First-principles data

Crystal  Space group  Case  Functional  Remark  Result
Zintl phase NaTl  -  r²SCAN geometry  r²SCAN with spin–orbit coupling  the lattice has imaginary phonons at 295 K in one or more functionals  Fermi velocity averaged over the Fermi surface 4.36 ×10⁵ m/s
Ir(111)-(2×2) with 0.25 ML of O in fcc sites  -  Si atom (in Cl3Si; bonded to 3 Cl, and to O of the surface) of reacted Si2Cl6 (split into Cl2Si (on Ir and O), Cl3OSi (with O from the slab, on Ir) and Cl (on Ir)), coverage = 0.98/nm2  PBEsol ΔSCF on r²SCAN+rVV10 geometries  its lab check passed, but had no case like this; other products may be lower  binding energy of the Si 2p3/2 photoemission line (zero at the Fermi level, calibrated using one measured line) 102.84 eV
a-SiO2 (4.1 OH/nm²)  -  reaction [C2H3O2]* + Ta(NMe2)5 → NMe2* + [C2H3O2]Ta(NMe2)4 (Ta(NMe2)5 = pentakis(dimethylamido)tantalum) at a full inhibitor layer of acetic acid (bound by AcOH + OH* → C2H3O2* + H2O; 3.4 per nm²), less one molecule per cell,, at a gas pressure of 10 Pa, in a 1.45 nm² simulation cell  transition-state theory on HSE06-D3(BJ)//r²SCAN+rVV10  not checked against measurements; an unconfirmed saddle; one patch of a glass that a learned potential made; the slab has a lower form; with estimated vibrations  log10 of the first-order rate constant for reaction of the adsorbed species, in s⁻¹, at 250 °C -2.8
a-InGaZnO4 at a low density of 5.53 g/cm³  -  O atom (bonded to 3 In and 1 Zn; 3.19 Å from the defect) at interstitial H (charge -1; as H on metal; nearest metals In at 1.8 Å, In at 2.3 Å, Ga at 3.2 Å, Zn at 3.5 Å and Ga at 3.5 Å)  HSE06 on r²SCAN geometries  such values missed their lab check; a learned potential made the glass; usually not the lowest form at this charge  ¹⁷O NMR quadrupolar coupling parameter C_Q -1.98 MHz
non-crystalline In–Ga–Zn oxide with [In]:[Ga]:[Zn] = 1:4:1  -  O atom (bonded to 2 In and 2 Ga; to 1 In and 2 Ga without the defect; 3.28 Å from the defect) at an O vacancy holding one H (charge -1; as H on metal; the missing O was bonded to 3 Ga; nearest metals Ga at 1.8 Å, Ga at 2.0 Å, Ga at 2.3 Å, In at 2.8 Å and Ga at 2.9 Å)  r2SCAN  not checked against measurements; a learned potential made the glass; metals trap two of the electrons, and in HSE06 such forms are almost never as stable as charge +1; includes a lasting rearrangement of the glass; without the cell's charged background, about 0.2 eV higher per unit of positive charge; with the core hole its sign may differ  O 1s binding energy shift in the initial-state approximation, relative to the O mean in the pristine film 0.85 eV; ΔE_B(O 1s, initial state) with respect to the same site in the defect-free cell 0.38 eV
Si(001)-(2×1) slab with the remaining surface sites passivated by hydrogen  -  cell's unreacted Ge-H bonds (1, held in place) around the step GeH3* → GeH* + H2(g) (at the two atoms of one dimer (Ge-GeH3 and Ge-H)), cell area 2.4 nm²  PBEsol Born charges  not checked against measurements; the product may have lower forms; rough, from few k-points  summed IR stretch intensity (after the step, E ⊥ surface) 19 km/mol
C  #227  substitutional Ga impurity, spin magnetic moments of 1 and 0 μB in charge states 0 and -1, respectively  DD-r²SCAN  such values missed their lab check  Franck–Condon shift d_FC in charge state 0, from the geometry of charge state -1 0.23 eV; Huang-Rhys parameter for charge state 0, from the relaxed geometry of charge state -1 2.8; effective phonon energy ħΩ in charge state 0, along the 0/-1 configuration coordinate 81 meV; Franck–Condon shift d_FC in charge state -1, from the geometry of charge state 0 0.26 eV; Huang-Rhys parameter for charge state -1, from the relaxed geometry of charge state 0 2.8; effective phonon energy ħΩ in charge state -1, along the 0/-1 configuration coordinate 92 meV
amorphous ternary oxide containing gallium and zinc in a mole ratio of 1 to 2  -  O atom (bonded to 1 Ga and 2 Zn; to 1 Ga and 3 Zn without the defect; 2.82 Å from the defect) at interstitial H (charge -1; as H on metal; nearest metals Ga at 1.5 Å, Zn at 2.2 Å, Zn at 2.3 Å, Zn at 2.9 Å and Zn at 3.4 Å)  LAK on r²SCAN geometries  such values missed their lab check; a learned potential made the glass; usually not the lowest form at this charge  ¹⁷O NMR quadrupolar coupling parameter C_Q 4.30 MHz
an antiparallel bilayer of PtSe2 sliding from AbC AcB to AbC BaC stacking  -  at -4% biaxial strain, sites lettered from the bottom, anions in capitals  LDA  not checked against measurements; the LDA lacks long-range dispersion  interlayer binding energy 14.26 meV/Å²
bare W(110) slab  -  C atom (in C2H5; bonded to 2 H and C, and to 3 W of the surface; one of 2 alike) of reacted AlEt3 (split into C2H5Al (on W) and 2 × C2H5 (on W)), coverage = 0.88/nm2  RPBE ΔSCF on r²SCAN+rVV10 geometries  not checked against measurements; other products may be lower  core-level C 1s binding-energy shift (relative to C bonded to 2 H, C and Al in gaseous AlEt3, after adding the adsorbate-free surface's work function) 0.35 eV
the reaction COOH* → CO* + OH* on Si-terminated hexagonal MoSi2(10-11)  -  -  rev-vdW-DF2  -  carbon-oxygen distance in the activated complex (bond being broken) 1.55 Å; magnitude of the imaginary frequency at the transition state in the rigid-slab approximation 183 cm-1; q_Bader(ads) at the TS -1.12 e; change in forward activation energy on including zero-point energy -0.07 eV
tetragonal (P42/nmc) Hf0.5Zr0.5O2 co-doped with Y on 6.25% and Ce on 3.12% of the cation sites, with compensating vacancies on 1.56% of the O sites  -  fully relaxed, single Zr15Hf14Y2CeO63 SQS  r²SCAN+rVV10  -  average transverse effective charge Z*_T of Y 4.00 e; average transverse effective charge Z*_T of Hf 5.26 e; average transverse effective charge Z*_T of Zr 5.39 e; average transverse effective charge Z*_T of Ce 5.29 e; average transverse effective charge Z*_T of O -2.66 e
reaction SeO2(g) + e⁻ → SeO⁺(g) + O(g) + 2e⁻  -  -  B2GP-PLYP-D3(BJ)//ωB97X-D3(BJ)  not checked against measurements  thermochemical threshold E_th(0 K) 13.96 eV
gas-phase reaction [Zn(vinyl)Cl]2 → 2 Zn(vinyl)Cl  -  -  a collision-limit estimate on CCSD(T)//PBE0-D3(BJ)  not checked against measurements  log10 of the upper limit to the high-pressure-limit rate constant (s⁻¹) at 200 °C 9.8; log10 of the upper limit to the high-pressure-limit rate constant (s⁻¹) at 300 °C 11.3; log10 of the upper limit to the high-pressure-limit rate constant (s⁻¹) at 400 °C 12.4
an isolated pair of neutral H and La atoms  -  lowest electronic state found, positive if the La end is positive  scalar-relativistic r²SCAN  -  electric dipole moment μ(r = 0.6 Å) -0.19 D; electric dipole moment μ(r = 0.7 Å) 0.00 D; electric dipole moment μ(r = 0.8 Å) 0.30 D; electric dipole moment μ(r = 0.9 Å) 0.55 D; electric dipole moment μ(r = 1 Å) 0.69 D; electric dipole moment μ(r = 1.1 Å) 0.76 D
polar o-ZrO2 with 12.5% of the cations replaced by Sb and 3.12% of the O sites left vacant as compensation  -  mechanically free, single Zr28Sb4O62 SQS, monodomain, long axis as 1, polarization as 3, sign of P taken from the fluorite reference  LDA  not checked against measurements; uncertain, as one strain is very soft; functionals disagree widely  piezoelectric strain constant d33 -3.7 pm/V